Simulation summary

PET-OMat-S (machine-learned potential) run on orthorhombic CoCu₅ in Cmmm finished: compression modulus = 149 GPa
PET-MAD-S 1.6 (machine-learned potential) run on rhombohedral Cl₆Pb₂RbTl in R3 finished: compression modulus = 20 GPa
PET-OMAD-S (machine-learned potential) run on monoclinic AgS₆Sb₃ in C2/m finished: compression modulus = 33 GPa
PBEsol run on tetragonal Al₄PdSi in I4₁/amd finished: compression modulus = 99 GPa
PBEsol run on tetragonal Co₃Fe₂Mn in P4/mmm finished: compression modulus = 213 GPa
PBEsol run on trigonal NaSTl in P3m1 finished: compression modulus = 17 GPa
PBEsol run on tetragonal Ag₂MgPbS₄ in P-42m finished: compression modulus = 58 GPa
PET-OMat-S+D3(BJ) (machine-learned potential) run on trigonal GaPSSi in P3m1 finished: compression modulus = 41 GPa